ZrTiPd2Si2 (R3m); DFT (r2SCAN); hole mass (harmonic mean over directions): 0.694 m_e; median energy of the optical transitions: 2.858 eV
U2N2Te (I4/mmm, tetragonal), applied [100]–[001] shear of +5.4%; DFT (LDA); density of states within about 0.2 eV of the Fermi level: 1.693 states/eV per atom; spin polarisation near the Fermi level: 94.00 %; largest spin moment on one atom: 1.447 μB
Rb2TeBr2Cl2I2 (C2/m, monoclinic), uniaxial [010] strain of -4.5%; DFT (r2SCAN) (remark: doubtful); mean electron effective mass: 0.48 electron masses
YGaB2O6 (R-3, rhombohedral); DFT (LDA); mean electron effective mass: 0.70 electron masses
Cd4S2SeTe (R3m, rhombohedral); AM05; density of states within about 0.2 eV of the Fermi level: 0.164 states/eV per atom
Zr3Co2Cu (P4/mmm), +0.5% biaxial strain in the (001) plane; EAM (force field); volume: 16.2 Å³ per atom
InGa3Sb3As (R3m, rhombohedral); PET-OMAD-S (machine-learned potential); lowest optical phonon at the zone centre (negative if imaginary): 33.13 cm⁻¹
SbNO (Cc, monoclinic); AM05 (remark: doubtful: it relaxed to a cell whose proportions differ from the given one's by over 8%); bulk modulus: 21 GPa